First-principles data

According to r²SCAN+U and HSE06, Nd2NiMnO6 (P21/c) has a high-frequency dielectric constant of 5.59, an ionic dielectric constant of 12.3, a real part of the refractive index of 2.36, a birefringence of 0.032, an optical reflectivity at photon energies below E_g of 0.164 and a clamped-ion polarisability of 16.5 Å³ per formula unit. At the HSE level, M′-type samarium tantalate shows a high-frequency dielectric constant of 4.10, a real part of the refractive index of 2.03, a birefringence of 0.100, an optical reflectivity at photon energies below E_g of 0.115 and a clamped-ion polarisability of 9.35 Å³ per formula unit. According to HSE, ZnCN2 (I-42d) has a high-frequency dielectric constant of 3.32, a real part of the refractive index of 1.82, a birefringence of 0.431, an optical reflectivity at photon energies below E_g of 0.085 and a clamped-ion polarisability of 5.44 Å³ per formula unit. At the HSE level, thortveitite-type Cd2As2O7 (C2/m) shows a high-frequency dielectric constant of 3.22, a real part of the refractive index of 1.80, a birefringence of 0.041, an optical reflectivity at photon energies below E_g of 0.081 and a clamped-ion polarisability of 15.4 Å³ per formula unit. At the r²SCAN level, KVO2(SO4) (P2_12_12_1) shows a high-frequency dielectric constant of 3.16, an ionic dielectric constant of 6.75, a real part of the refractive index of 1.78, a birefringence of 0.154, an optical reflectivity at photon energies below E_g of 0.078 and a clamped-ion polarisability of 12.5 Å³ per formula unit. At the r²SCAN and r²SCAN+rVV10 level, Ca3SbAs (Pmmn) (remark: has imaginary modes) shows a high-frequency dielectric constant of 8.39, a real part of the refractive index of 2.90, a birefringence of 0.090, an optical reflectivity at photon energies below E_g of 0.237, a clamped-ion polarisability of 25.1 Å³ per formula unit and a frequency of the highest polar LO mode of 262 1/cm. According to HSE, SrHf4(AsO4)6 (R-3) has a high-frequency dielectric constant of 2.85, a real part of the refractive index of 1.69, a birefringence of 0.004, an optical reflectivity at photon energies below E_g of 0.066 and a clamped-ion polarisability of 50.3 Å³ per formula unit. According to HSE, Sr3Si2As4 (C2/c) has a high-frequency dielectric constant of 8.15, a real part of the refractive index of 2.85, a birefringence of 0.142, an optical reflectivity at photon energies below E_g of 0.232 and a clamped-ion polarisability of 40.5 Å³ per formula unit. At the r²SCAN level, Ti3Sn7O20 (Cmmm) shows a high-frequency dielectric constant of 4.79, an ionic dielectric constant of 17.0, a real part of the refractive index of 2.19, a birefringence of 0.146, an optical reflectivity at photon energies below E_g of 0.139 and a clamped-ion polarisability of 46.4 Å³ per formula unit. At the r²SCAN level, InB3O6 (C2) shows a high-frequency dielectric constant of 2.66, an ionic dielectric constant of 2.79, a real part of the refractive index of 1.63, a birefringence of 0.109, an optical reflectivity at photon energies below E_g of 0.057 and a clamped-ion polarisability of 10.2 Å³ per formula unit. According to r²SCAN and r²SCAN+rVV10, LaCuTeSe (P21/c) has a high-frequency dielectric constant of 11.2, an ionic dielectric constant of 9.86, a real part of the refractive index of 3.34, a birefringence of 0.227, an optical reflectivity at photon energies below E_g of 0.291 and a clamped-ion polarisability of 18.2 Å³ per formula unit. At the r²SCAN and r²SCAN+rVV10 level, Sr3GaP3 (Cmce) shows a high-frequency dielectric constant of 7.63, an ionic dielectric constant of 8.49, a real part of the refractive index of 2.76, a birefringence of 0.128, an optical reflectivity at photon energies below E_g of 0.219 and a clamped-ion polarisability of 30.4 Å³ per formula unit. At the HSE level, beta-lithium sodium sulfate shows a high-frequency dielectric constant of 2.21, a real part of the refractive index of 1.49, a birefringence of 0.007, an optical reflectivity at photon energies below E_g of 0.038 and a clamped-ion polarisability of 5.62 Å³ per formula unit. When it is measured, the refractive index is 1.49 (trigonal 3m, in the basal plane). At the HSE level, InTaO3 (C2/m) shows a high-frequency dielectric constant of 5.05, a real part of the refractive index of 2.25, a birefringence of 0.198, an optical reflectivity at photon energies below E_g of 0.148 and a clamped-ion polarisability of 11.7 Å³ per formula unit. At the HSE level, SrLaMgNbO6 (I-4) shows a high-frequency dielectric constant of 4.16, a real part of the refractive index of 2.04, a birefringence of 0.040, an optical reflectivity at photon energies below E_g of 0.117 and a clamped-ion polarisability of 15.4 Å³ per formula unit. According to HSE, δ-lanthanum metaborate has a high-frequency dielectric constant of 3.37, a real part of the refractive index of 1.84, a birefringence of 0.039, an optical reflectivity at photon energies below E_g of 0.087 and a clamped-ion polarisability of 9.58 Å³ per formula unit. In the lab, LaB3O6 (monoclinic, C2/c) shows a refractive index of 1.662 (single crystal, at 589 nm, least principal value).